Calculations on TiTaMo₄ [Cmmm] with rMS-RPBEl (remark: doubtful: it includes the strain energy of another functional's geometry) yield a ΔEf of -0.17 eV atom⁻¹.
With MS1, we obtain for W2Ir3Ru3 [P-3m1] a ΔEf of -0.29 eV atom⁻¹.